DFT results

With r²SCAN, we obtain for RbAgF₃ (I4/mcm) a real relative permittivity (n² − k²) at 633 nm of -1.7 and an imaginary relative permittivity (2nk) at 633 nm of 0.98.